With DFT-PBE, we obtain for HfSnO4 (space group P21/c) a volume per atom of 12.7 Å3/atom.
Calculations on 4H-Ge (+3% biaxial strain in the (0001) plane) with B3LYP yield a computed energy band gap of 0.00 eV.
Calculations on InAlO3 (space group P63/mmc) (at 9 GPa) with DFT-PBE (remark: without LO-TO splitting) yield an ω$_{max}$(Γ) of 790 cm⁻¹.
Calculations on SnCu$_3$ (space group P6$_3$/mmc, hexagonal) with DFT (LDA) (remark: doubtful) yield an electronic density of states near the Fermi level (within about 0.2 eV) of 0.280 states/eV per atom.
Calculations on WCa$_3$O$_6$ (space group R$\bar{3}$, rhombohedral) with DFT-r2SCAN yield an a-axis length of 9.389 angstrom, a c-axis lattice parameter of 11.00 angstrom, a ρ$_{calc}$ of 4.745 g/cc and a mean nearest-neighbour (NN) spacing of 2.046 angstrom.
Calculations on Al$_2$Ga$_3$InN$_6$ (space group Cm, monoclinic) (+2% uniaxial strain along [010], other dimensions held) with RPBE yield an average electron effective mass of 0.19 mₑ.
With MS2, we obtain for Zr6CN3 (space group R3) an electronic density of states near the Fermi level (within about 0.2 eV) of 0.609 states/eV per atom.
Calculations on RuW (space group Cmmm, orthorhombic) (on the lattice of WMo) with WC yield an electronic density of states near the Fermi level (within about 0.2 eV) of 1.298 states/eV per atom and an avg. Fermi velocity v$_F$ of 4.094 10⁵ m/s.
With PET-OMat-S (machine-learned potential), we obtain for LiPd2FeO4 (space group C2/m) (+1% biaxial strain in the (010) plane) a volume per atom of 11.4 Å3/atom.
Calculations on alpha-AlNaO$_2$ (+0.5% uniaxial strain along [1-100]) with PBE0@PBE yield a computed direct gap E$_g$,dir of 7.146 eV.
With MACE-MPA-0 (machine-learned potential), we obtain for HfZr2TiO8 (space group P-4m2) a volume per atom of 11.3 Å3/atom.
Calculations on GaIn$_{10}$Ge (space group C2, monoclinic) with PET-OMAD-S (machine-learned potential) yield a lowest optical phonon frequency at Γ (imaginary shown as negative) of 18.13 cm⁻¹.
Calculations on SnGe2Si3N8 (space group Pm) (+1% uniaxial strain along [010]) with DFT-PBE yield a strain energy of 1.311 meV per atom and a longitudinal stress in uniaxial tension (+) or compression (−) of 3.582 GPa.
Calculations on ZrTiGe2 (space group P-6m2) with DFT-PBE yield an E$_f$ of -0.61 eV atom⁻¹.
With DFT-PBEsol, we obtain for TiSiC$_2$ (space group P6$_3$mc, hexagonal) a computed energy band gap of 0.98 eV.
Calculations on rutile TiO$_2$ with PBE+U (remark: doubtful) yield an average electron effective mass of 0.90 mₑ. In experiments on TiO2 (anatase, I41/amd), the electron mass is 1 m_e (approximate).
Calculations on antifluorite SnMg$_2$ (space group Fm$\bar{3}$m, cubic) with r²SCAN+D3(BJ) yield a bulk modulus B$_0$ of 48 GPa. Experiment gives it a bulk modulus of 41.66 GPa (298 K, adiabatic).
With DFT-PBE, we obtain for L12 PdFe$_3$ (remark: doubtful: it includes the strain energy of another functional's geometry) an E$_f$ of 0.07 eV atom⁻¹.
With DFT-PBEsol, we obtain for an atomically thin sheet of PtTiSTe$_3$ (+1.5% biaxial strain in its plane) a mean nearest-neighbour (NN) spacing of 2.536 angstrom, a height difference Δz between the highest and lowest atoms of 3.383 angstrom, a shortest S nearest-neighbour distance of 2.368 angstrom and a maximum first-shell S–neighbour separation r$_{max}$ of 2.487 angstrom.
With DFT-PBE, we obtain for SnGe$_5$N$_8$ (space group R$\bar{3}$m, rhombohedral) an average electron effective mass of 0.15 mₑ.
With LDA+U, we obtain for NiKNaF$_4$ (space group I4mm, tetragonal) (+1.2% biaxial strain in the (001) plane) a largest local magnetic moment (spin contribution) of 1.756 μ_B.
Calculations on AlInYN$_3$ (space group P2$_1$, monoclinic) with SevenNet-l3i5 (machine-learned potential) yield a modulus of rigidity (Hill average) of 51.43 GPa and a Young's modulus (Voigt–Reuss–Hill average) of 137.3 GPa.
Calculations on ZnCdMg$_2$O$_4$ (space group P3m1, trigonal) (+4.5% shear strain between [1-100] and [0001]) with MACE-MPA-0 (machine-learned potential) (remark: without LO-TO splitting) yield an ω$_{max}$(Γ) of 567 cm⁻¹.
Calculations on Ta4Nb3C7 (space group R-3m) with PET-OMat-S (machine-learned potential) yield a modulus of rigidity (Hill average) of 169.8 GPa, a Young's modulus (Voigt–Reuss–Hill average) of 428.8 GPa, a C$_{11}$ of 516.4 GPa, a C$_{12}$ of 176.4 GPa, a C$_{13}$ of 212.5 GPa and a C$_{33}$ of 479.8 GPa.